Computed values

| compound | case | theory | remark | result |
|---|---|---|---|---|
| Si(NCO)4/Cu(111), clean surface | adsorbed as the whole molecule, 1.14 per square nanometre | r2SCAN+rVV10 | - | net charge of the adsorbed species by Bader partitioning -0.10 e; change in surface work function due to the adsorbate -0.35 eV |
| SiMe2Cl2 adsorbed on TiN(111), with a full layer of NH in the places of the next N | adsorbed as the whole molecule, 1.08 per square nanometre | r2SCAN+rVV10 | an idealized termination | net charge of the adsorbed species by Bader partitioning -0.01 e; change in surface work function due to the adsorbate 0.62 eV |
| Ru(chd) adsorbed on Ru(10-15) | chd: 1,3-cyclohexadiene | rev-vdW-DF2 | - | net charge of the adsorbed species by Bader analysis -0.18 e; ΔΦ upon adsorption (1 adsorbate per 1.35 nm²) -0.72 eV; highest harmonic vibrational frequency of the adsorbate 3066 1/cm |
| Cl(ads) on Mo(110) predosed with O to 10.7 atoms per nm² | lateral cell area: 1.12 nm² | rev-vdW-DF2 | the layer has a lower arrangement that the search missed | net charge of the adsorbed species by Bader analysis -0.51 e; ΔΦ (after minus before adsorption) 0.04 eV; highest harmonic vibrational frequency of the adsorbate 251 1/cm |
| SiHMe3 adsorbed on hydroxylated α-Al2O3(0001), with 15.3 bridging OH per nm² | adsorbed as the whole molecule, 0.73 per square nanometre | r2SCAN+rVV10 | - | net charge of the adsorbed species by Bader partitioning 0.01 e; ΔE_vac on adsorption -0.11 eV |
| CCHC(ads) on Rh(211) | - | rev-vdW-DF2 | - | net charge of the adsorbed species by Bader analysis -0.64 e; ΔΦ upon adsorption (1 adsorbate per 1.07 nm²) -0.17 eV; highest harmonic vibrational frequency of the adsorbate 3021 1/cm |
| OH(ads) on surface-fluorinated wurtzite-structure ZnO(10-10) with 11.9 F per 100 Å² | adsorbed as the whole molecule, 0.75 per square nanometre | r2SCAN+rVV10 | the gap nearly closes, so it's sensitive to the cell and method; the surface is metastable, as it has a lower form; a bond of the surface opens | net charge of the adsorbed species by Bader partitioning -0.65 e; ΔE_vac on adsorption -0.28 eV; magnitude of the net Hirshfeld spin moment on the adsorbate 0.00 μ_B |
| MeNHNH2 adsorbed on α-cristobalite SiO2(101) with 4.9 single silanols per nm² | adsorbed as the whole molecule, 0.61 per square nanometre | r2SCAN+rVV10 | - | net charge of the adsorbed species by Bader partitioning 0.12 e; ΔE_vac on adsorption -0.64 eV |